Simulation summary

tetragonal CoBiF6 (No. 132), double counting: following, kelvin: 600 by PBEsol+DMFT at 600 K => magnetic-ion contribution to the states at the poorer edge of the DMFT gap (0 if there is no gap or a wide band sets it) 95 %
MnRhIr (P4mm), double counting: fixed, kelvin: 600 by PBEsol+DMFT at 600 K with a fixed double counting => magnetic-ion contribution to the states at the poorer edge of the DMFT gap (0 if there is no gap or a wide band sets it) 0.0 %
orthorhombic RuCrSr2O6 (No. 36), double counting: following, kelvin: 600 by PBEsol+DMFT at 600 K => magnetic-ion contribution to the states at the poorer edge of the DMFT gap (0 if there is no gap or a wide band sets it) 42 %